Calculated properties

[HSE06 on r2SCAN geometries] amorphous In-Ga-O with In:Ga = 1:2, O atom (bonded to 2 In and 1 Ga; 3.47 Å from the defect) at an O vacancy (charge 0; the missing O was bonded to 2 In and 1 Ga; nearest metals Ga at 1.6 Å, In at 1.7 Å, In at 2.7 Å, In at 2.9 Å and Ga at 3.4 Å) (remark: such values missed their lab check; a learned potential made the glass): ¹⁷O quadrupolar coupling constant C_Q = 6.35 MHz
[LAK on r2SCAN geometries] amorphous Ga-Zn-O with Ga:Zn = 1:5, O atom (bonded to 1 Ga and 3 Zn; 2.65 Å from the defect) at an O vacancy holding one H (charge +1; as H on metal; the missing O was bonded to 2 Ga and 1 Zn; nearest metals Ga at 1.9 Å, Ga at 2.0 Å, Zn at 2.6 Å, Zn at 3.0 Å and Zn at 3.4 Å) (remark: such values missed their lab check; a learned potential made the glass): ¹⁷O quadrupolar coupling constant C_Q = -1.37 MHz
[r2SCAN] monoclinic HfO2, Os incorporated on the Hf sublattice (Os_Hf), defect charge of -2 (remark: such values missed their lab check, which had only other elements; the frozen core may make Hf's shifts 10 to 20% too large): hafnium 4f initial-state core-level shift (CLS) in binding energy with respect to the pristine crystal, for the one atom with the lower value among 2 inequivalent types 3.9 Å from the center of the defect = -0.63 eV, Hf 4f BE(defective) − BE(pristine), initial state only, single atom, higher-valued of 2 kinds of site at 3.9 Å from the defect centre = -0.51 eV
[r2SCAN] low-density a-InGaZnO4 (ρ = 5.24 g/cm³), 12 O atoms (those within 4 Å of the defect) at an O vacancy (charge +2; the missing O was bonded to 1 In, 1 Ga and 1 Zn; nearest metals Ga at 2.4 Å, In at 2.5 Å, Zn at 2.6 Å, Ga at 2.8 Å and Zn at 3.3 Å) (remark: not checked against measurements; a learned potential made the glass; without the cell's charged background, about 0.2 eV higher per unit of positive charge): site-averaged initial-state O 1s CLBE shift relative to the same sites without the defect = 0.24 eV
[PBEsol] P diffusing along the (10-11)[1-210] STGB of hcp Ru (remark: the same calculation in r2SCAN missed its lab check): vacancy-mediated migration barrier of substitutional P on Ru sites along [1-210], as an P–vacancy pair = 2.16 eV, vacancy-mediated migration barrier of substitutional P on Ru sites along [10-1-2], as an P–vacancy pair = 2.60 eV, Em^[1-210] (P interstitial/interstitialcy) = 1.40 eV, Em^[10-1-2] (P interstitial/interstitialcy) = 2.67 eV
[HSE06] amorphous Ga-Zn-O with Ga:Zn = 2:1, O vacancy (charge +1; the missing O was bonded to 2 Ga and 1 Zn; nearest metals Ga at 1.9 Å, Zn at 2.5 Å, Zn at 2.9 Å, Ga at 3.2 Å and Ga at 3.5 Å) (remark: not checked against measurements; a learned potential made the glass): excess energy over the mean of the next higher and next lower charge states (positive means never the ground state) = 0.33 eV
[r2SCAN on r2SCAN+rVV10 geometries] amorphous In2O3, one He atom (remark: not checked against measurements; a learned potential made the glass; in some cells a lower path may be missing): median Ea for permeation (highest transition state on the easiest route through the glass vs. the free gas, n = 5 cells) = 1.86 eV, median of ETS − E_min for diffusion over 5 cells (TS: highest point of the easiest path through the glass, min: lowest-energy site) = 1.43 eV
[rev-vdW-DF2] the reaction Ru(acac)3* → Ru(CH3C(O)CHC(CH2)O)(acac)2* + H* on Al/Ru-terminated RuAl(110), acac: acetylacetonate (remark: the barrier may be far too high, as the path may not begin at the reactant's lowest pose): breaking C-H bond distance at the TS = 1.46 Å, TS imaginary mode frequency with a frozen slab (absolute value) = 789 1/cm, Bader charge on the adsorbate in the transition state (net) = -2.20 e, ZPVE correction to the forward barrier height = -0.13 eV
[r2SCAN on HSE06 geometries] 4H-SiC, P-Ti pair (P_Si–Ti_Si), 4H polytype, charge 0, spin 1/2, on the quasi-cubic site of Si and the quasi-cubic site of Si, about C1 symmetry, nucleus: Si with 4 C at 1.85 to 1.91 Å, 3.17 Å from the atom with the most spin: site spin magnetisation (Voronoi-cell integration) = 0.015 electrons
[ωB97M-V//ωB97X-D3(BJ)] gas-phase dissociation Y(NEtMe)2(OH)⁻ → Y(NEtMe)(OH) + NEtMe⁻ (remark: not checked against measurements): fragmentation energy at 0 K = 3.23 eV
[ωB97M-V/SMD//B3LYP-D4] In–N bond cleavage in InCl2(H2O)-NHIn(OH)2(H2O) (a cluster model of InN) by H3PO4 in aqueous solution, 3 extra explicit H2O, [etchant] = 1 M, incoming ligand coordinates to the metal first (remark: this method missed its lab check; includes the metal's uptake of water; the metal may hold too few waters; forms with a further bridge, which can be much lower, were left out): electronic energy of the post-reactive complex measured from the reactants at infinite separation = -180.6 kJ mol⁻¹
[r2SCAN+rVV10] Si(100)-(2×1), with one H on each dimer atom, reaction Si-H* + TaF5 → Si-TaF4* + HF (ligand exchange on a hydrogen-ended surface), 1.18 nm² cell: TS bond length of the new H-F bond = 1.13 Å, TS bond length of the new Ta-Si bond = 2.80 Å, TS bond length of the scissile Si-H bond = 1.88 Å, TS bond length of the scissile Ta-F bond = 2.15 Å, lower limit of the transition-state imaginary vibrational frequency = 655 1/cm